Calculated properties

* sodium hydrogen selenide (P4mm, #99): HSE06+D3(BJ) electron effective mass m* 0.37 m₀
* NaLaIn₂I₆ (R3): HSE06 computed band gap E$_{g}$ 3.4 eV
* W$_{3}$GaC$_{2}$ (P6$_{3}$/mmc, #194), P = 12 GPa: r²SCAN electronic density of states near the Fermi level (within about 0.4 eV) 0.569 states/eV per atom
* CsSr2BiO5 (Immm): LAK volume 18 Å³ per atom
* Ge2STe (R3m): optB88-vdW computed band gap E$_{g}$ 0.7 eV
* La$_{3}$RuSi (Pm-3m, #221): PET-OMAD-S (machine-learned potential) formation energy -0.1 eV atom⁻¹
* C8H4N2 (P21/c), at 3 GPa: SCAN0 computed band gap E$_{g}$ 4.7 eV
* K$_{3}$Au$_{2}$Br$_{5}$ (I4/mmm, #139): rSCAN (remark: doubtful: it includes the strain energy of another functional's geometry) formation energy -1.1 eV atom⁻¹
* Mg$_{2}$Pt$_{9}$Ni (P4/mmm, #123): HSE06 computed band gap E$_{g}$ 0.0 eV
* Sc$_{2}$AlNbO$_{7}$ (C2/m, #12), C2/m-type order, 100% pairs of dissimilar atoms: optPBE-vdW total energy with respect to the Cm-ordered phase 7.615 meV per atom
* Pb$_{2}$Sn$_{2}$SeS$_{3}$ (Cmmm, #65), +1% strain along [001], no Poisson relaxation: r²SCAN computed band gap E$_{g}$ 0.0 eV
* NbGeSi₂O₈ (Pm): LAK computed band gap E$_{g}$ 0.0 eV
* Pd9Ni2Se (P4/mmm): HSE06 largest atomic spin magnetic moment 1.443 Bohr magnetons
* Pt$_{5}$Co$_{2}$Sn (I4/mmm, #139): HSE06 computed band gap E$_{g}$ 0.0 eV
* In$_{3}$Ga$_{4}$AlP$_{8}$ (Pm, #6): PET-OMAD-S (machine-learned potential) volume 22 Å³ per atom
* MoRuCoAl (Pmmm, #47), using the TaRuCoAl cell parameters: HSEsol electronic density of states near the Fermi level (within about 0.2 eV) 0.254 states/eV per atom, degree of spin polarisation around E$_{F}$ 44.94 %, largest atomic spin magnetic moment 1.802 Bohr magnetons
* MnNi$_{2}$In$_{3}$ (P4/mmm, #123), P = 6 GPa: PBEsol computed band gap E$_{g}$ 0.0 eV
* body-centered cubic sulphur hexafluoride, P = 8 GPa: QSGW computed direct gap E$_{g}$,dir 14.48 eV
* calcium thioaluminate (I422, #97), +1.6% [100] uniaxial strain: PBEsol volume 21 Å³ per atom
* MgIrZn$_{2}$O$_{6}$ (R3, #146): LDA electronic density of states near the Fermi level (within about 0.2 eV) 0.616 states/eV per atom
* CuBi2PbO6 (R3): PBEsol electronic density of states near the Fermi level (within about 0.4 eV) 0.402 states/eV per atom
* perovskite-type Mn$_{4}$C, +2.4% [001] uniaxial strain: PBEsol (remark: doubtful: the run may have ended in a false, metastable or unconverged electronic or spin state) MAE (positive for easy axis) -0.006 meV per atom, K$_{u}$ -0.090 MJ/m³
* Nd$_{2}$Co$_{2}$Al (Immm, #71), P = 20 GPa: SOGGA (remark: doubtful: the average over energy may be far from the value at the Fermi level itself, and can even change the other way) electronic density of states near the Fermi level (within about 0.2 eV) 2.952 states/eV per atom
* 3R-tantalum diselenide (R3m, #160): HISS electronic density of states near the Fermi level (within about 0.2 eV) 0.629 states/eV per atom, mean Fermi speed 3.373 10⁵ m/s